According to rev-vdW-DF2, cyclo[CH(O)CHCHCHCHCH]* decomposition to C₆H₆* and adsorbed atomic oxygen on the (101̄1) surface of ruthenium (remark: not checked against measurements) has a reaction energy at infinite separation of the adsorbed species of -1.16 eV.
At the RPBE//rev-vdW-DF2 level, the decomposition of surface-bound MoOCl₄ to surface-bound MoOCl₃ and Cl on Mo(110) with 5.3 coadsorbed O atoms per nm² (cell cross-section 1.12 nm^2) (remark: this method puts whole depositions too far uphill; the layer rearranges into a higher form than its reference, and a lower one may exist; an adsorbed state may be short-lived; it may split as it lands) shows a reaction energy at infinite separation of the adsorbed species of -0.77 eV.